Within r²SCAN, hexagonal InMn₃Sb₅ (space group P6/mmm) is found to have a plasma frequency ωp of 3.67 eV, an RMS Fermi velocity of 5.34 ×10⁵ m/s, a resistivity–mean free path product (ρλ) of 21.2 ×10⁻¹⁶ Ω m², a lowest plasma frequency ωp of 1.14 eV, a maximum plasma energy ħω_p of 4.42 eV and a ρλ product along the best axis of 14.9 ×10⁻¹⁶ Ω m².

SrSn(PO4)2 (space group C2/c) was studied in r²SCAN, where its Pugh's ratio B/G equals 1.62, its longitudinal acoustic velocity equals 5.76 km s⁻¹, its transverse speed of sound equals 3.35 km s⁻¹, its average acoustic velocity equals 3.72 km s⁻¹, its characteristic Debye temperature Θ equals 466 K and its κ_min equals 1.2 W/m-K.

Within r²SCAN, hexagonal Al₃PdCa₂ (space group P6₃/mmc) is found to have a σ_abs/V for a small spherical nanoparticle in water at λ = 400–700 nm of 19 μm²/μm³ and a σ_abs/V for a small spherical nanoparticle in water at λ = 700–1350 nm of 5.5 μm²/μm³.

HoAuAl (space group Pnma) was studied in r²SCAN, where its minimum Au–Al interatomic distance equals 2.60 Å and its minimum Ho–Au interatomic distance equals 3.01 Å.